Computed values

A Ru atom (in O4Ru; bonded to 4 O) of reacted RuO4 (turned into CH3O4Ru (with CH3 from the slab, on Si)) on α-cristobalite SiO2(101) with 4.9 Si-CH3 per nm² (coverage 0.61 per nm²) was studied in HSE06 ΔSCF on r2SCAN+rVV10 geometries (remark: its lab check passed, but had no case like this; its calibration, in a metal, may not carry over; other products may be lower; less sure, as electrons probably drifted into a level that the hole pulls down; functionals disagree widely; less sure for a transition metal in a compound), where its E_B(Ru 3d5/2) (adsorbate-free surface E_vac = 0, calibrated to one experimental line) equals 291.80 eV.
Within r2SCAN ΔSCF on r2SCAN+rVV10 geometries, a surface Ru atom (bonded to O and 9 Ru, and to O of the adsorbate; 1.1 Å below the adsorbate-free surface's top heavy atom) beside intact adsorbed 2,2,6,6-tetramethyl-3,5-heptanedione (enol) on (2×2)-O/Ru(0001) (0.25 ML, hcp hollow) (surface coverage 0.57 nm⁻²) (remark: its lab check passed, but had no case like this) is found to have a Ru 3d5/2 core-level binding energy relative to E_F (calibrated against one experimental peak) of 280.10 eV, a binding energy offset of the ruthenium 3d5/2 photoemission peak from the substrate's own peak of 0.10 eV, a Ru 3d5/2 initial-state shift vs. the substrate line of 0.18 eV and a Ru 3d5/2 core-level shift from the substrate line (final-state part only) of -0.08 eV.
Within PBEsol ΔSCF on r2SCAN+rVV10 geometries, a surface Ru atom (bonded to 6 Al and 4 Ru, and to Ru of the adsorbate; level with the adsorbate-free surface's top heavy atom) beside intact adsorbed RuCp2 on RuAl(110) (clean surface) (surface coverage 1.00 nm⁻²) (remark: its lab check passed, but had no case like this; partly dissociated, with a bond stretched by over 18%; its calibration, in a metal, may not carry over; at best metastable, as a reacted form is lower) is found to have a Ru 3d5/2 core-level binding energy relative to E_F (calibrated against one experimental peak) of 278.87 eV.
A Ru atom (in C8H10O2Ru; bonded to 6 C, and to 3 Ta of the surface) of the adsorbed product of the step Ru(dmbd)(CO)3 → Ru(dmbd)(CO)2* + CO* (dmbd = 2,3-dimethylbutadiene) on clean Ta(110) (surface coverage 0.81 nm⁻²) was studied in r2SCAN ΔSCF on r2SCAN+rVV10 geometries (remark: its lab check passed, but had no case like this; its calibration, in a metal, may not carry over; the product may have lower forms; less sure for a transition metal in a compound), where its Ru 3d5/2 core-level binding energy relative to E_F (calibrated against one experimental peak) equals 280.06 eV.
Within PBEsol ΔSCF on r2SCAN+rVV10 geometries, a Ru atom (bonded to 8 C, and to Si and Ge of the surface) of intact adsorbed RuCp2 on clean, dimerized Si0.5Ge0.5(100) with p(2x2) dimer buckling (surface coverage 0.82 nm⁻²) (remark: its lab check passed, but had no case like this; one random arrangement of the alloy; partly dissociated, with a bond stretched by over 18%; its calibration, in a metal, may not carry over; less sure for a transition metal in a compound) is found to have an E_B(Ru 3d5/2) (adsorbate-free surface E_vac = 0, calibrated to one experimental line) of 285.31 eV.
Within PBEsol ΔSCF on r2SCAN+rVV10 geometries, a Ru atom (in O2Ru; bonded to 2 O, and to 3 W of the surface) of reacted RuO4 (split into O2Ru (on W) and 2 × O (on W)) on W(110) with one threefold-site O atom per two top-layer W atoms (2×1 periodicity) (surface coverage 0.88 nm⁻²) (remark: its lab check passed, but had no case like this; its calibration, in a metal, may not carry over; other products may be lower; less sure for a transition metal in a compound) is found to have a Ru 3d5/2 core-level binding energy relative to E_F (calibrated against one experimental peak) of 279.13 eV.